Calculated properties

monoclinic Hf2 S6 Zr1 (#8), under uniaxial strain of +2% in the [100] direction by PBEsol → volume 22 Å^3/atom
tetragonal As2 O2 Se1 (#139) by HSE06 (remark: doubtful) → calculated bandgap energy 0.2 eV
orthorhombic Ir2 Sc1 Ta1 (#65) by mBEEF → formation enthalpy -0.7 eV per atom
ZnHg3Se4 (P-43m) by LDA → mixing energy relative to ZnSe and HgSe in the F-43m structure 10.83 meV atom⁻¹